crystal  symmetry  case  theory  work function [eV]  measured
TiTaGe2  Amm2  (010) surface, 7.5 Å film  DFT-LDA  4.0  -
hexagonal AgIn (11-20)  P-6m2  9.7 Å film  DFT (r2SCAN)  4.0  -
HfTa2C3  Cmcm  (001) surface, 4.5 Å film  DFT (PBEsol)  3.2  -
hexagonal Sb2InP3 (11-20)  P-6m2  4.6 Å film  DFT (PBEsol)  4.7  -
tetragonal LaRhGe3 (100)  I4mm  8.8 Å film  DFT (r2SCAN)  4.1  -
rock-salt hafnium carbide (001)  -  13.9 Å film  DFT (PBE)  4.1  HfC (Fm-3m): work function = 3.4 eV
monoclinic TiWGa6 (010)  C2/m  5.7 Å film  DFT (PBE)  4.3  -
alpha-nickel(II) sulfide (11-20)  P63/mmc  3.4 Å film  DFT (PBEsol)  5.0  -